compound & space group & case & theory & result \\
\hline
wurtzite AlN & P63mc & B on Al's site next to Ge on Al's site, charge +1, Cs symmetry & PBEsol at r2SCAN's lattice & mean distance from B to 3 N neighbours (for the defect's B) 1.640 Å \\
GaN & - & defect pair of B on the Ga site and Be on the Ga site ($\mathrm{B_{Ga}}$–$\mathrm{Be_{Ga}}$), Cs-symmetric defect, net charge 0 & RPBE at r2SCAN's lattice & mean distance from B to 3 N neighbours (for the defect's B) 1.625 Å; mean distance from Be to 3 N neighbours (for the defect's Be) 1.700 Å \\